- Ba3GaO4F (I4/mcm): SevenNet-l3i5 (machine-learned potential) Voigt–Reuss–Hill shear modulus 34.86 GPa, isotropic Young's modulus in the Voigt–Reuss–Hill (VRH) scheme 90.37 GPa, single-crystal elastic constant C11 103.3 GPa, single-crystal elastic constant C12 57.75 GPa, single-crystal elastic constant C13 52.20 GPa, single-crystal elastic constant C33 138.2 GPa
- HfO$_{5}$TeTiZr (P1): BEEF-vdW (remark: doubtful) direction-averaged hole mass m$_{h}$ (harmonic mean) 1.558 mₑ
- Ge$_{2}$NbO$_{6}$Ti (R3): r²SCAN DOS within ~0.2 eV of E$_{F}$ 0.473 states/eV per atom
- Ca2SnSeS2 (C2): HSE (remark: doubtful: it includes the strain energy of another functional's geometry) E$_{mix}$ (ref. Ca$_{2}$SnS$_{3}$ and Ca$_{2}$SnSe$_{3}$, both Immm) 7.909 meV per atom